gaseous CrF, name: chromium monofluoride; binary-encounter-Bethe (BEB) theory on Hartree-Fock orbitals with an ωB97M-V threshold (remark: not checked against measurements; Hartree-Fock's electronic state may differ from DFT's); total cross section for ionization by electron impact at 10 eV: 0.328 Å²; total cross section for ionization by electron impact at 12 eV: 0.635 Å²; total cross section for ionization by electron impact at 15 eV: 1.03 Å²; total cross section for ionization by electron impact at 20 eV: 1.93 Å²; total cross section for ionization by electron impact at 30 eV: 3.15 Å²; total cross section for ionization by electron impact at 50 eV: 4.13 Å²
amorphous HfO2 with 6.7 OH per nm², reaction O-H* + HfCp(NMe2)3 → O-Hf(C5H5)(NMe2)2* + HNMe2 (HfCp(NMe2)3 = (cyclopentadienyl)tris(dimethylamido)hafnium) at a full inhibitor layer of aniline (bound by aniline + OH* → C6H6N* + H2O; 4.2 per nm²), 1.19 nm² cell; ωB97M-V//r2SCAN+rVV10 (remark: not checked against measurements; a surface atom is drawn up, over an unknown barrier; one patch of a glass that a learned potential made); E(separated products) − E(separated reactants): 0.86 eV